optB88-vdW+U predicts that trigonal CdHgZn2S4 in P3m1 has an electron effective mass of 0.11 electron masses.

PBE predicts that tetragonal Sr2CaTi2O7 in I4mm has an electron effective mass of 0.61 electron masses.

GLLB-SC predicts that orthorhombic Ti2SnSiO8 in Pmmm (P = 16 GPa) has an electron effective mass of 1.10 electron masses.

LDA gives γ-CuI in F-43m (-2.25% biaxial strain in the (111) plane) an electron effective mass of 0.14 electron masses. When unstrained CuI (F-43m) is measured, the electron mass is 0.3 m_e (from emission band temperature shift, exciton-electron collision emission).

PBEsol gives a two-dimensional crystal of BiSbTe3 an electron effective mass of 0.10 electron masses.

r2SCAN predicts that Ba2PbHf3O9 in P4/mmm (at 5 GPa) has an electron effective mass of 0.87 electron masses.

LDA predicts that monoclinic SnMgSiGeN4 in Cm (ε_biax = +1% in the (001) plane) has an electron effective mass of 0.55 electron masses.

r2SCAN gives Ba4Hf3ZrS12 in P-1 (-3% uniaxial strain along [001], other dimensions held) an electron effective mass of 0.32 electron masses.

PBE predicts that hexagonal AlHfN2F in P-6m2 has an electron effective mass of 0.29 electron masses.

r2SCAN gives monoclinic ordered Ga0.2Al0.8Sb in Cm an electron effective mass of 0.22 electron masses.

r2SCAN gives orthorhombic Pb3HfTi2O9 in Cmmm (remark: doubtful) an electron effective mass of 0.79 electron masses.

GLLB-SC gives Ga2AlAs3 in P3m1 (-1.2% biaxial strain in the (0001) plane) an electron effective mass of 0.08 electron masses.